Zn0.25Mg0.75GeP2 in I-42d, random substitutional alloy by hybrid DFT (HSE06) => calculated bandgap 2.09 eV